Simulation summary

1. C13H18BrNO2 in P-1, No. 2: r2SCAN+rVV10 quadrupole coupling size (Br) 555 MHz, highest NQR line (Br) 278 MHz
2. NiZr3Sc3Te2 in P-62m, No. 189: r²SCAN quadrupole coupling size (Zr) 20.2 MHz, highest NQR line (Zr) 5.61 MHz, field gradient Vzz (Ni) 4.29 ×10²¹ V/m², field gradient's asymmetry (Ni) 0.00, quadrupole coupling size (Ni) 16.8 MHz, highest NQR line (Ni) 8.41 MHz
3. NaCa6TiSi4O16(O2) in P-1: r²SCAN quadrupole coupling size (Ti) 59.1 MHz, highest NQR line (Ti) 12.6 MHz
4. Cu4CaP2 in P4_2/mnm, No. 136: r²SCAN quadrupole coupling size (Cu) 8.48 MHz, highest NQR line (Cu) 4.34 MHz, field gradient Vzz (P) -5.64 ×10²¹ V/m², field gradient's asymmetry (P) 0.57
5. CsPuGeSe3 in P21/m: r2SCAN+rVV10 quadrupole coupling size (Ge) 40.5 MHz, highest NQR line (Ge) 6.71 MHz
6. copper dialuminide in I4/mmm, No. 139: r²SCAN quadrupole coupling size (Al) 0.872 MHz, highest NQR line (Al) 0.262 MHz
7. Mg6PdBi2 in P-62m: r²SCAN quadrupole coupling size (Bi) 77.1 MHz, highest NQR line (Bi) 12.9 MHz
8. ZnSrRbCl5 in C2/c, No. 15: r2SCAN+rVV10 quadrupole coupling size (Sr) 52.2 MHz, highest NQR line (Sr) 8.67 MHz, field gradient Vzz (Zn) 1.20 ×10²¹ V/m², field gradient's asymmetry (Zn) 0.88, quadrupole coupling size (Zn) 3.53 MHz, highest NQR line (Zn) 0.950 MHz
9. CrBeRbTe3 in Cmcm, No. 63: r2SCAN+rVV10 quadrupole coupling size (Be) 0.196 MHz, highest NQR line (Be) 0.107 MHz, field gradient Vzz (Cr) 2.11 ×10²¹ V/m², field gradient's asymmetry (Cr) 0.56, quadrupole coupling size (Cr) 7.64 MHz, highest NQR line (Cr) 4.02 MHz
10. Mg2ZrZn3 in P4/mmm: r²SCAN quadrupole coupling size (Zr) 15.4 MHz, highest NQR line (Zr) 4.63 MHz
11. SnTaNi2 in P6_3/mmc, No. 194: r²SCAN quadrupole coupling size (Ta) 1308 MHz, highest NQR line (Ta) 280 MHz, field gradient Vzz (Sn) 12.6 ×10²¹ V/m², field gradient's asymmetry (Sn) 0.00
12. ZnK2Rb2Sb2 in R-3m, No. 166: r2SCAN+rVV10 quadrupole coupling size (K) 0.484 MHz, highest NQR line (K) 0.242 MHz, field gradient Vzz (Zn) -14.3 ×10²¹ V/m², field gradient's asymmetry (Zn) 0.00, quadrupole coupling size (Zn) 42.2 MHz, highest NQR line (Zn) 12.7 MHz
13. CuIrCa2 in P4/mmm, No. 123: r²SCAN quadrupole coupling size (Cu) 0.827 MHz, highest NQR line (Cu) 0.414 MHz
14. Pt2NiZnO6 in Cmmm, No. 65: r2SCAN+U quadrupole coupling size (Ni) 71.2 MHz, highest NQR line (Ni) 35.6 MHz
15. ScCoRh2B in P4/mmm: r²SCAN quadrupole coupling size (Co) 75.9 MHz, highest NQR line (Co) 16.3 MHz, field gradient Vzz (Rh) -5.67 ×10²¹ V/m², field gradient's asymmetry (Rh) 0.05, field gradient Vzz (B) -0.06 ×10²¹ V/m², field gradient's asymmetry (B) 0.00
16. CHF2KO4S2 in P2_1/c, No. 14: r2SCAN+rVV10 quadrupole coupling size (H) 0.194 MHz, highest NQR line (H) 0.154 MHz, field gradient Vzz (C) -4.54 ×10²¹ V/m², field gradient's asymmetry (C) 0.66
17. Ca2SrP2 in P-3m1, No. 164: r2SCAN+rVV10 quadrupole coupling size (Ca) 1.59 MHz, highest NQR line (Ca) 0.341 MHz, field gradient Vzz (P) 0.95 ×10²¹ V/m², field gradient's asymmetry (P) 0.00
18. BaMg2Ag in Cmcm: r²SCAN quadrupole coupling size (Mg) 4.52 MHz, highest NQR line (Mg) 1.26 MHz, field gradient Vzz (Ag) 11.1 ×10²¹ V/m², field gradient's asymmetry (Ag) 0.47
19. ZrNi2Ir in P4/mmm: r²SCAN quadrupole coupling size (Ni) 5.25 MHz, highest NQR line (Ni) 2.63 MHz
20. HfZnN2 in P3m1, No. 156: r²SCAN quadrupole coupling size (Hf) 1439 MHz, highest NQR line (Hf) 308 MHz
21. GaPdNi3La in P2/m, No. 10: r²SCAN quadrupole coupling size (Pd) 178 MHz, highest NQR line (Pd) 48.7 MHz, field gradient Vzz (Ga) 7.26 ×10²¹ V/m², field gradient's asymmetry (Ga) 0.49, quadrupole coupling size (Ga) 30.0 MHz, highest NQR line (Ga) 15.6 MHz
22. Tl2AgBr3Cl in Amm2: r2SCAN+rVV10 quadrupole coupling size (Cl) 22.8 MHz, highest NQR line (Cl) 11.4 MHz
23. AlIn2Pt2PdHf3 in Amm2, No. 38: r²SCAN quadrupole coupling size (In) 106 MHz, highest NQR line (In) 16.7 MHz, field gradient Vzz (Al) 0.52 ×10²¹ V/m², field gradient's asymmetry (Al) 0.12, quadrupole coupling size (Al) 1.83 MHz, highest NQR line (Al) 0.548 MHz
24. Ta4NiRh in I422: r²SCAN quadrupole coupling size (Ni) 5.01 MHz, highest NQR line (Ni) 2.50 MHz, field gradient Vzz (Rh) -1.56 ×10²¹ V/m², field gradient's asymmetry (Rh) 0.00
25. V2Ni9Cu in P4/mmm: r²SCAN quadrupole coupling size (Cu) 2.10 MHz, highest NQR line (Cu) 1.05 MHz
26. MgZrP2 in R-3m: r²SCAN quadrupole coupling size (Zr) 5.03 MHz, highest NQR line (Zr) 1.51 MHz, field gradient Vzz (P) -0.27 ×10²¹ V/m², field gradient's asymmetry (P) 0.00
27. MgMn2(PO4)2 in Amm2: r2SCAN+U quadrupole coupling size (Mn) 27.0 MHz, highest NQR line (Mn) 7.59 MHz
28. Ca(ClO2)2 in Ccce: r2SCAN+rVV10 quadrupole coupling size (Cl) 109 MHz, highest NQR line (Cl) 56.7 MHz, field gradient Vzz (O) 23.6 ×10²¹ V/m², field gradient's asymmetry (O) 0.30, quadrupole coupling size (O) 14.6 MHz, highest NQR line (O) 4.30 MHz
29. CrInMgO4 in P4_122, No. 91: r2SCAN+U quadrupole coupling size (In) 59.2 MHz, highest NQR line (In) 9.12 MHz, field gradient Vzz (Cr) -0.86 ×10²¹ V/m², field gradient's asymmetry (Cr) 0.81, quadrupole coupling size (Cr) 3.13 MHz, highest NQR line (Cr) 1.73 MHz
30. ZnBa2SbN in P2_1/m, No. 11: r2SCAN+rVV10 quadrupole coupling size (Sb) 110 MHz, highest NQR line (Sb) 29.7 MHz, field gradient Vzz (N) -2.02 ×10²¹ V/m², field gradient's asymmetry (N) 0.94, quadrupole coupling size (N) 0.999 MHz, highest NQR line (N) 0.983 MHz
31. MnSb2O6 in P-31m: r2SCAN+U quadrupole coupling size (Sb) 77.8 MHz, highest NQR line (Sb) 23.3 MHz, field gradient Vzz (O) -10.7 ×10²¹ V/m², field gradient's asymmetry (O) 0.45, quadrupole coupling size (O) 6.59 MHz, highest NQR line (O) 1.91 MHz
32. Ce2CoGe in P21/m: r²SCAN quadrupole coupling size (Ge) 12.8 MHz, highest NQR line (Ge) 2.14 MHz